DFT results

2H-SnS2 in P-3m1 (-2.4% biaxial strain in the (0001) plane) was studied in SevenNet-0+D3(BJ) (machine-learned potential), where its energy difference ΔE with respect to the unstrained lattice equals 11.51 meV per atom and its average in-plane stress (σxx + σyy)/2 (tensile > 0) equals -3.550 GPa.
ordered Ga1.5Al0.5O3 in R3, rhombohedral (+3% (0001) biaxial strain) was studied in GFN1-xTB (tight binding), where its energy difference ΔE with respect to the unstrained lattice equals 16.45 meV per atom and its average in-plane stress (σxx + σyy)/2 (tensile > 0) equals 8.174 GPa.
HfZr2NbO8 in Pmm2 (-0.8% uniaxial strain along [001]) was studied in MACE-MPA-0 (machine-learned potential), where its energy difference ΔE with respect to the unstrained lattice equals 0.683 meV per atom and its σ_uniaxial (tensile > 0) equals -2.435 GPa.
Within PET-OMat-S (machine-learned potential), TiVO4 in P2_1/c, monoclinic (-2.4% [100] uniaxial strain, lateral dimensions fixed) is found to have an energy difference ΔE with respect to the unstrained lattice of 6.425 meV per atom and a σ_uniaxial (tensile > 0) of -8.298 GPa.
LuAl3O6 in R3 (+0.75% biaxial strain in the (11-20) plane) was studied in SevenNet-l3i5 (machine-learned potential), where its energy difference ΔE with respect to the unstrained lattice equals 1.121 meV per atom and its average in-plane stress (σxx + σyy)/2 (tensile > 0) equals 2.432 GPa.
Within PET-OMat-S (machine-learned potential), Mo3IrO8 in R-3, rhombohedral (-1.6% (0001) biaxial strain) is found to have an energy difference ΔE with respect to the unstrained lattice of 7.696 meV per atom and an average in-plane stress (σxx + σyy)/2 (tensile > 0) of -7.614 GPa.
Within GGA-PBE, Cd2SeSO8 in Pm (+1% biaxial strain in the (001) plane) is found to have an energy difference ΔE with respect to the unstrained lattice of 0.600 meV per atom and an average in-plane stress (σxx + σyy)/2 (tensile > 0) of 0.927 GPa.
CZTSe (Cu2ZnSnSe4) in I-42m, tetragonal (+3% (001) biaxial strain) was studied in MACE-MPA-0 (machine-learned potential), where its energy difference ΔE with respect to the unstrained lattice equals 7.616 meV per atom and its average in-plane stress (σxx + σyy)/2 (tensile > 0) equals 1.665 GPa.
Within GGA-PBE, a 2D form of indium oxychloride (InOCl) (both in-plane lattice constants changed by +2.4%) is found to have an energy difference ΔE with respect to the unstrained lattice of 9.876 meV per atom and an avg. in-plane σ2D (tension > 0) of 2.649 N/m.
Within GGA-PBEsol, ordered Hf0.5Zr0.5O2 in Pc, monoclinic (+1.5% uniaxial strain parallel to [001]) is found to have an energy difference ΔE with respect to the unstrained lattice of 1.427 meV per atom and a σ_uniaxial (tensile > 0) of 3.049 GPa.
SrRuO3 in I4/mcm (-2.4% biaxial strain in the (001) plane) was studied in MACE-MPA-0 (machine-learned potential), where its energy difference ΔE with respect to the unstrained lattice equals 8.239 meV per atom and its average in-plane stress (σxx + σyy)/2 (tensile > 0) equals -4.557 GPa.
Within EAM (force field), cobalt aluminide (CoAl) in Pmm2, orthorhombic (-1.5% uniaxial strain parallel to [001]) (remark: doubtful: it relaxed to a cell whose proportions differ from the given one's by over 8%) is found to have an energy difference ΔE with respect to the unstrained lattice of 0.951 meV per atom and a σ_uniaxial (tensile > 0) of -1.723 GPa.
titanium orthosilicate (TiSiO4) in P-6m2, hexagonal (+2% uniaxial strain parallel to [1-100]) was studied in PET-OMAD-S (machine-learned potential), where its energy difference ΔE with respect to the unstrained lattice equals 1.885 meV per atom and its σ_uniaxial (tensile > 0) equals 1.522 GPa.
Within SevenNet-l3i5+D3(BJ) (machine-learned potential), W4S7Se in P3m1 (+1.8% shear strain between [1-100] and [0001]) is found to have an energy difference ΔE with respect to the unstrained lattice of 0.178 meV per atom and a τ_shear of 0.173 GPa.
ordered Ti0.5Hf0.5O2 in F-43m, cubic ((001) in-plane biaxial strain of +1%, no out-of-plane cell relaxation) was studied in GGA-PBEsol, where its energy difference ΔE with respect to the unstrained lattice equals 3.147 meV per atom and its average in-plane stress (σxx + σyy)/2 (tensile > 0) equals 1.853 GPa.
C54 titanium disilicide in Fddd, orthorhombic (-1.6% (010) biaxial strain) was studied in GGA-PBEsol (remark: doubtful: it includes the strain energy of another functional's geometry), where its energy difference ΔE with respect to the unstrained lattice equals 0.083 meV per atom.